- V_O near the a-SiO2/a-InGaZnO4 interface, 1.2 Å into the amorphous InGaZnO4 from interface 2, total charge +1, reaction: H in the O vacancy → the vacancy + H on a nearby anion: r2SCAN + harmonic transition-state theory (remark: one path at one site in one model; only H's modes are counted; no tunnelling; not checked against measurements) kf,H/kf,D at 125 °C 1.8, kf,H/kf,D at 400 °C 1.5
- a C dangling bond (backed by three C, a C on a Si site of the top layer) near the interface of SiO2 on the polar faces of 4H-SiC (model 4), 0.9 Å into the 4H-SiC from interface 1, the Si face, (0001), of 4H-SiC against SiO2, total charge +1, reaction: C-H + H on an anion → bare C + H2: r2SCAN + harmonic transition-state theory (remark: one path at one site in one model; the reactants have a lower arrangement; only H's modes are counted; no tunnelling; the same calculation in HSE06 missed its lab check) kf,H/kf,D at 125 °C 9.8, kf,H/kf,D at 400 °C 3.8
- a regular Si-Si bond near the interface of nitrided SiO2 on Si(001), 1.2 Å into the Si from interface 1, total charge 0, reaction: Si-Si + H2 → Si-H + H-Si: r2SCAN + harmonic transition-state theory (remark: one path at one site in one model; only H's modes are counted; no tunnelling; not checked against measurements) kf,H/kf,D at 125 °C 2.6, kf,H/kf,D at 400 °C 2.3, H/D KIE for the reverse step at 125 °C 2.6, H/D KIE for the reverse step at 400 °C 1.9
- near-interface Si dangling-bond defect (two Ge neighbors, one O neighbor) in HfO2/SiO2/strained Si0.75Ge0.25(001) (lattice-matched in plane to Si), 0.4 Å into the Si0.75Ge0.25 from interface 4, the lower (001) face of Si0.75Ge0.25 against SiO2, total charge 0, reaction: Si-H + HF → Si-F + H2: r2SCAN + harmonic transition-state theory (remark: one path at one site in one model; only H's modes are counted; no tunnelling; not checked against measurements) kf,H/kf,D at 125 °C 3.1, kf,H/kf,D at 400 °C 2.1
- host-network oxygen near the interface of a-In2O3 covered by a-HfO2, 0.5 Å into the amorphous In2O3 from interface 2, total charge +1, reaction: O-H → H on another O, sought towards the channel's middle: r2SCAN + harmonic transition-state theory (remark: one path at one site in one model; only H's modes are counted; no tunnelling; not checked against measurements) kf,H/kf,D at 125 °C 3.6, kf,H/kf,D at 400 °C 2.3
- Si dangling bond (two O neighbors and one Si neighbor) near the interface between SiO2 and Si0.75Ge0.25(110) pseudomorphically strained to Si, 1.4 Å into the amorphous SiO2 from interface 1, total charge 0, reaction: Si-H + H′2 → Si-H′ + HH′: r2SCAN + harmonic transition-state theory (remark: one path at one site in one model; only H's modes are counted; no tunnelling; the same calculation in HSE06 missed its lab check) kf,H/kf,D at 125 °C 2.5, kf,H/kf,D at 400 °C 2.2, H/D KIE for the reverse step at 125 °C 2.0, H/D KIE for the reverse step at 400 °C 2.0